DFT results

When H_O (one H on an O site) in amorphous In-Ga-Zn oxide with In:Ga:Zn = 2:1:1 (n-type limit (E_F at the CBM), references ½O₂ and ½H₂) is calculated with DFT (r2SCAN) (remark: a learned potential made the glass; not checked against measurements), the standard deviation of the defect formation energy across sites (q = +1) is 0.37 eV. When Cl on O's site in amorphous InGaZnO4 of low density (5.24 g/cm³) (Fermi level at the conduction band minimum, against ½Cl2 and ½O2) is calculated with HSE06 (relaxed in HSE06) (remark: a learned potential made the glass; not checked against measurements), the standard deviation of the defect formation energy across sites (q = +1) is 0.34 eV. When a single H substituting for one O in amorphous In–Ga oxide of composition In:Ga = 1:1 (n-type limit (E_F at the CBM), references ½O₂ and ½H₂) is calculated with DFT (r2SCAN) (remark: a learned potential made the glass; not checked against measurements; some of its traps are shallow in r2SCAN, and may ionise in a larger cell), the standard deviation of the defect formation energy across sites (q = -1) is 0.46 eV. We ran DFT (r2SCAN) on H_O (one H on an O site) in amorphous In-Ga-Zn oxide with In:Ga:Zn = 5:1:6 (n-type limit (E_F at the CBM), references ½O₂ and ½H₂) (remark: a learned potential made the glass; not checked against measurements) and found that its standard deviation of the defect formation energy across sites (q = +1) is 0.28 eV. When oxygen interstitial defect in amorphous In-Ga-Zn oxide of metal composition In:Ga:Zn = 2:3:1 (E_F − E_CBM = 0, Δμ = 0 with respect to ½O₂) is calculated with HISS (remark: a learned potential made the glass; not checked against measurements, and a related check on crystals missed), the standard deviation of the defect formation energy across sites (q = 0) is 0.25 eV and the standard deviation of the defect formation energy across sites (q = -2) is 0.41 eV. We ran DD-PBE0 on the O-site F dopant in amorphous InGaZnO (In/Ga/Zn = 1/4/1) (n-type limit (E_F at the CBM), references ½F₂ and ½O₂) (remark: a learned potential made the glass; not checked against measurements) and found that its standard deviation of the defect formation energy across sites (q = +1) is 0.44 eV. When the O-site F dopant in amorphous InGaZnO (In/Ga/Zn = 1/3/6) (n-type limit (E_F at the CBM), references ½F₂ and ½O₂) is calculated with DD-PBE0 (remark: a learned potential made the glass; not checked against measurements), the standard deviation of the defect formation energy across sites (q = +1) is 0.27 eV. When hydrogen interstitial defect in amorphous In-Ga-Zn oxide of metal composition In:Ga:Zn = 4:2:3 (E_F − E_CBM = 0, Δμ = 0 with respect to ½H₂) is calculated with DD-PBE0 (remark: a learned potential made the glass; not checked against measurements; some of its traps are shallow in r2SCAN, and may ionise in a larger cell), the standard deviation of the defect formation energy across sites (q = -1) is 0.44 eV. When interstitial H in amorphous In-Ga-Zn oxide (In:Ga:Zn = 1:3:2) (Fermi level at the conduction band minimum, against ½H2) is calculated with HISS (remark: a learned potential made the glass; not checked against measurements), the standard deviation of the defect formation energy across sites (q = +1) is 0.24 eV and the intersite standard deviation of the energy of formation at charge -1 (hydride centres only at charge -1) is 0.28 eV. We ran HSE06 (relaxed in HSE06) on chlorine interstitial defect in amorphous In-Ga-Zn oxide of metal composition In:Ga:Zn = 1:1:2 (E_F − E_CBM = 0, Δμ = 0 with respect to ½Cl₂) (remark: a learned potential made the glass; not checked against measurements) and found that its standard deviation of the defect formation energy across sites (q = -1) is 0.30 eV. When N on O's site in amorphous In-Ga-Zn oxide (In:Ga:Zn = 2:1:3) (Fermi level at the conduction band minimum, against ½N2 and ½O2) is calculated with HSE06 (relaxed in HSE06) (remark: a learned potential made the glass; not checked against measurements, and a related check on crystals missed), the standard deviation of the defect formation energy across sites (q = +1) is 0.48 eV, the standard deviation of the defect formation energy across sites (q = 0) is 0.20 eV and the standard deviation of the defect formation energy across sites (q = -1) is 0.32 eV. We ran HSE06 (relaxed in HSE06) on a single H substituting for one O in amorphous In–Zn oxide of composition In:Zn = 1:5 (n-type limit (E_F at the CBM), references ½O₂ and ½H₂) (remark: a learned potential made the glass; not checked against measurements; some of its traps are shallow in r2SCAN, and may ionise in a larger cell) and found that its standard deviation of the defect formation energy across sites (q = -1) is 0.56 eV. When F on O's site in amorphous In-Zn oxide (In:Zn = 2:1) (Fermi level at the conduction band minimum, against ½F2 and ½O2) is calculated with HISS (remark: a learned potential made the glass; not checked against measurements; some sites trap no further electrons), the standard deviation of the defect formation energy across sites (q = +1) is 0.32 eV. When an O vacancy that has trapped two H in amorphous In–Ga–Zn oxide of composition In:Ga:Zn = 5:1:3 (n-type limit (E_F at the CBM), references ½O₂ and ½H₂) is calculated with HISS (remark: a learned potential made the glass; not checked against measurements), the standard deviation of the defect formation energy across sites (q = +2) is 0.36 eV and the standard deviation of the defect formation energy across sites (q = 0) is 0.57 eV. When V_O defect in amorphous Ga-Zn oxide, Ga/Zn = 5/1 (E_F − E_CBM = 0, Δμ = 0 with respect to ½O₂) is calculated with DFT (r2SCAN) (remark: a learned potential made the glass; not checked against measurements), the standard deviation of the defect formation energy across sites (q = +2) is 0.47 eV and the standard deviation of the defect formation energy across sites (q = 0) is 0.38 eV. When a single H substituting for one O in amorphous Ga–Zn oxide of composition Ga:Zn = 2:1 (n-type limit (E_F at the CBM), references ½O₂ and ½H₂) is calculated with DFT (r2SCAN) (remark: a learned potential made the glass; not checked against measurements), the standard deviation of the defect formation energy across sites (q = +1) is 0.43 eV. When interstitial F in non-crystalline Ga-Zn oxide of metal ratio Ga:Zn = 1:5 (E_F − E_CBM = 0, Δμ = 0 with respect to ½F₂) is calculated with HISS (remark: a learned potential made the glass; not checked against measurements), the standard deviation of the defect formation energy across sites (q = -1) is 0.24 eV. When interstitial O in amorphous In2O3 (Fermi level at the conduction band minimum, against ½O2) is calculated with HISS (remark: a learned potential made the glass; not checked against measurements, and a related check on crystals missed), the standard deviation of the defect formation energy across sites (q = 0) is 0.29 eV and the standard deviation of the defect formation energy across sites (q = -2) is 0.59 eV. When fluorine interstitial defect in amorphous In-Ga-Zn oxide of metal composition In:Ga:Zn = 2:1:2 (E_F − E_CBM = 0, Δμ = 0 with respect to ½F₂) is calculated with HSE06 (relaxed in HSE06) (remark: a learned potential made the glass; not checked against measurements), the standard deviation of the defect formation energy across sites (q = -1) is 0.23 eV. We ran DD-PBE0 on the chlorine-on-oxygen substitutional defect in Ga₂O₃ (amorphous) (n-type limit (E_F at the CBM), references ½Cl₂ and ½O₂) (remark: a learned potential made the glass; not checked against measurements) and found that its standard deviation of the defect formation energy across sites (q = +1) is 0.52 eV and its standard deviation of the defect formation energy across sites (q = -1) is 0.65 eV. We ran HISS on an O vacancy holding one H in amorphous In-Ga-Zn oxide (In:Ga:Zn = 3:1:1) (Fermi level at the conduction band minimum, against ½O2 and ½H2) (remark: a learned potential made the glass; not checked against measurements; some of its traps are shallow in r2SCAN, and may ionise in a larger cell) and found that its standard deviation of the defect formation energy across sites (q = -1) is 0.72 eV. When a single H substituting for one O in amorphous In–Zn oxide of composition In:Zn = 1:2 (n-type limit (E_F at the CBM), references ½O₂ and ½H₂) is calculated with DFT (r2SCAN) (remark: a learned potential made the glass; not checked against measurements; some of its traps are shallow in r2SCAN, and may ionise in a larger cell), the standard deviation of the defect formation energy across sites (q = -1) is 0.46 eV. We ran HISS on V_O defect in amorphous In-Ga oxide, In/Ga = 2/1 (E_F − E_CBM = 0, Δμ = 0 with respect to ½O₂) (remark: a learned potential made the glass; not checked against measurements) and found that its standard deviation of the defect formation energy across sites (q = +2) is 0.76 eV. When interstitial H in non-crystalline In-Zn oxide of metal ratio In:Zn = 1:1 (E_F − E_CBM = 0, Δμ = 0 with respect to ½H₂) is calculated with hybrid DFT (HSE06) (remark: a learned potential made the glass; not checked against measurements), the standard deviation of the defect formation energy across sites (q = +1) is 0.18 eV. We ran hybrid DFT (HSE06) on N on O's site in amorphous In-Ga-Zn oxide (In:Ga:Zn = 4:1:1) (Fermi level at the conduction band minimum, against ½N2 and ½O2) (remark: a learned potential made the glass; not checked against measurements, and a related check on crystals missed) and found that its standard deviation of the defect formation energy across sites (q = +1) is 0.36 eV and its standard deviation of the defect formation energy across sites (q = -1) is 0.24 eV. When interstitial H in non-crystalline In-Ga oxide of metal ratio In:Ga = 1:2 (E_F − E_CBM = 0, Δμ = 0 with respect to ½H₂) is calculated with DD-PBE0 (remark: a learned potential made the glass; not checked against measurements), the standard deviation of the defect formation energy across sites (q = +1) is 0.29 eV and the intersite standard deviation of the energy of formation at charge -1 (hydride centres only at charge -1) is 0.29 eV. When amorphous indium zinc oxide (5:1 In:Zn) with one O replaced by Cl (n-type limit (E_F at the CBM), references ½Cl₂ and ½O₂) is calculated with DD-PBE0 (remark: a learned potential made the glass; not checked against measurements; the sites that gave a value needn't be typical; some sites trap no further electrons; some of its traps are shallow in r2SCAN, and may ionise in a larger cell), the standard deviation of the defect formation energy across sites (q = -1) is 0.55 eV.